First-principles data

NaIrSe2 (P-3m1) by PBEsol (remark: without LO-TO splitting) => maximum zone-center phonon frequency (no LO-TO splitting) 227 cm⁻¹
Pd5Al3 (No. 65) by PET-OMAD-S (machine-learned potential) (remark: without LO-TO splitting) => maximum zone-center phonon frequency (no LO-TO splitting) 356 cm⁻¹
CaLa2SnO6 (No. 146), on the lattice of PbLa2SnO6 by r2SCAN (remark: without LO-TO splitting) => maximum zone-center phonon frequency (no LO-TO splitting) 542 cm⁻¹
copper germanium telluride (No. 44), -2.25% uniaxial strain along [001], other dimensions held by r2SCAN (remark: without LO-TO splitting) => maximum zone-center phonon frequency (no LO-TO splitting) 225 cm⁻¹
La2InSn3Al4 (No. 38), on the lattice of La2InGa3Al4 by MACE-MPA-0 (machine-learned potential) (remark: without LO-TO splitting) => maximum zone-center phonon frequency (no LO-TO splitting) 394 cm⁻¹
Cu2As (No. 225) by r2SCAN (remark: without LO-TO splitting) => maximum zone-center phonon frequency (no LO-TO splitting) 203 cm⁻¹
BaPt2Zn3 (No. 191) by PET-MAD-S 1.6 (machine-learned potential) (remark: without LO-TO splitting) => maximum zone-center phonon frequency (no LO-TO splitting) 207 cm⁻¹
LaAu5 (No. 123) by PET-OMAD-S (machine-learned potential) (remark: without LO-TO splitting) => maximum zone-center phonon frequency (no LO-TO splitting) 126 cm⁻¹
NaYOsH6 (No. 216), at 8 GPa by LDA (remark: without LO-TO splitting) => maximum zone-center phonon frequency (no LO-TO splitting) 1996 cm⁻¹
CaCdO2 (No. 152) by PBEsol0+SOC (remark: without LO-TO splitting) => maximum zone-center phonon frequency (no LO-TO splitting) 543 cm⁻¹
AuPbBi (No. 216), on the lattice of AuSnBi by rev-vdW-DF2 (remark: without LO-TO splitting) => maximum zone-center phonon frequency (no LO-TO splitting) 90 cm⁻¹
YRu2Ga3 (No. 191) by PBEsol (remark: without LO-TO splitting) => maximum zone-center phonon frequency (no LO-TO splitting) 292 cm⁻¹